First-principles data

rhombohedral Mo3N4 [#166] was studied in r²SCAN+rVV10, where its density equals 8.42 g cm⁻³, its signed distance to the hull of all other phases (positive above) equals 95 meV atom⁻¹, its atomization energy per atom equals 5.83 eV atom⁻¹ and its electronic density of states at the Fermi level N(EF) equals 0.24 per eV per atom.
Within r²SCAN+U+rVV10, trigonal TcVNiO7 [#147] is found to have a density of 4.39 g cm⁻³ and a signed distance to the hull of all other phases (positive above) of 12 meV atom⁻¹.
Within DFT-r2SCAN, RuNdO3 perovskite is found to have a density of 7.98 g cm⁻³ and a signed distance to the hull of all other phases (positive above) of 48 meV atom⁻¹.
RbHf2Zr2N5 [R3m] was studied in DFT-r2SCAN, where its density equals 8.57 g cm⁻³, its signed distance to the hull of all other phases (positive above) equals 10 meV atom⁻¹, its atomization energy per atom equals 6.58 eV atom⁻¹ and its electronic density of states at the Fermi level N(EF) equals 0.05 per eV per atom.
Within DFT-r2SCAN, trigonal TiZr2Hf2RbN6 [#164] is found to have a density of 8.19 g cm⁻³, a signed distance to the hull of all other phases (positive above) of 44 meV atom⁻¹, an atomization energy per atom of 6.56 eV atom⁻¹ and an electronic density of states at the Fermi level N(EF) of 0.21 per eV per atom.
hexagonal HfTe [#187] was studied in DFT-r2SCAN, where its density equals 10.84 g cm⁻³, its signed distance to the hull of all other phases (positive above) equals 42 meV atom⁻¹, its atomization energy per atom equals 5.08 eV atom⁻¹ and its electronic density of states at the Fermi level N(EF) equals 0.09 per eV per atom.
Within DFT-r2SCAN, Pr2Ge2O7 [Fd-3m] is found to have a density of 6.70 g cm⁻³ and a signed distance to the hull of all other phases (positive above) of 105 meV atom⁻¹.
NbAl [P4/mmm] was studied in DFT-r2SCAN, where its density equals 5.96 g cm⁻³, its signed distance to the hull of all other phases (positive above) equals 54 meV atom⁻¹, its atomization energy per atom equals 5.36 eV atom⁻¹ and its electronic density of states at the Fermi level N(EF) equals 0.51 per eV per atom.
Within DFT-r2SCAN, trigonal Be2CaSiO5 [#159] is found to have a density of 3.30 g cm⁻³ and an atomization energy per atom of 6.11 eV atom⁻¹.
Within DFT-r2SCAN, tetragonal Au5NiCa6 [#123] is found to have a density of 7.79 g cm⁻³, a signed distance to the hull of all other phases (positive above) of 88 meV atom⁻¹, an atomization energy per atom of 3.51 eV atom⁻¹ and an electronic density of states at the Fermi level N(EF) of 0.63 per eV per atom.
orthorhombic Ru3Mn2Si [#71] was studied in DFT-r2SCAN, where its density equals 9.44 g cm⁻³, its signed distance to the hull of all other phases (positive above) equals 3 meV atom⁻¹, its atomization energy per atom equals 5.41 eV atom⁻¹ and its electronic density of states at the Fermi level N(EF) equals 0.52 per eV per atom.
Within r²SCAN+rVV10, triclinic PtLa6Br10 [#2] is found to have a density of 5.38 g cm⁻³, a signed distance to the hull of all other phases (positive above) of 18 meV atom⁻¹ and an atomization energy per atom of 4.69 eV atom⁻¹.
Within DFT-r2SCAN, trigonal LaLi3Sb2 [#164] is found to have a density of 4.80 g cm⁻³, a signed distance to the hull of all other phases (positive above) of -29 meV atom⁻¹ and an atomization energy per atom of 3.33 eV atom⁻¹.
Within DFT-r2SCAN, cubic FeOs2Sb [#225] is found to have a density of 15.36 g cm⁻³, a signed distance to the hull of all other phases (positive above) of 413 meV atom⁻¹, an atomization energy per atom of 5.47 eV atom⁻¹ and an electronic density of states at the Fermi level N(EF) of 0.59 per eV per atom.
Within DFT-r2SCAN, orthorhombic ZrCuCsS3 [#63] is found to have a density of 4.40 g cm⁻³, a signed distance to the hull of all other phases (positive above) of -99 meV atom⁻¹ and an atomization energy per atom of 4.69 eV atom⁻¹.
Within r²SCAN+rVV10, rhombohedral IrCo3Ge3Sb6Se3 [#148] is found to have a density of 7.66 g cm⁻³, a signed distance to the hull of all other phases (positive above) of 69 meV atom⁻¹ and an atomization energy per atom of 3.96 eV atom⁻¹.
Within DFT-r2SCAN, triclinic Bi4PbBa3O12 [#1] is found to have a density of 8.27 g cm⁻³, a signed distance to the hull of all other phases (positive above) of 24 meV atom⁻¹ and an atomization energy per atom of 4.38 eV atom⁻¹.
tetragonal Bi3CuZr2 [#115] was studied in DFT-r2SCAN, where its density equals 10.09 g cm⁻³, its signed distance to the hull of all other phases (positive above) equals 96 meV atom⁻¹, its atomization energy per atom equals 3.93 eV atom⁻¹ and its electronic density of states at the Fermi level N(EF) equals 0.63 per eV per atom.
Within DFT-r2SCAN, rhombohedral Mg4PoSe3 [#166] is found to have a density of 5.02 g cm⁻³, a signed distance to the hull of all other phases (positive above) of 73 meV atom⁻¹ and an atomization energy per atom of 3.30 eV atom⁻¹.
monoclinic V2CuK2O8 [#4] was studied in r²SCAN+U, where its density equals 3.05 g cm⁻³.
monoclinic ReCuO4 [#14] was studied in r²SCAN+U+rVV10, where its density equals 7.50 g cm⁻³. In the lab, ReCuO4 (phase not stated) shows a density of 5.7 g/cm³.
Within DFT-r2SCAN, hexagonal Hf3Ti3BBi2 [#189] is found to have a density of 10.60 g cm⁻³, an atomization energy per atom of 5.18 eV atom⁻¹ and an electronic density of states at the Fermi level N(EF) of 0.50 per eV per atom.
rhombohedral AlMo2Ti2 [#166] was studied in DFT-r2SCAN, where its density equals 6.53 g cm⁻³, its signed distance to the hull of all other phases (positive above) equals 148 meV atom⁻¹, its atomization energy per atom equals 5.00 eV atom⁻¹ and its electronic density of states at the Fermi level N(EF) equals 1.12 per eV per atom.
Within DFT-r2SCAN, La5CSb3 [P63/mcm] is found to have a density of 6.66 g cm⁻³, a signed distance to the hull of all other phases (positive above) of -15 meV atom⁻¹, an atomization energy per atom of 5.00 eV atom⁻¹ and an electronic density of states at the Fermi level N(EF) of 0.61 per eV per atom.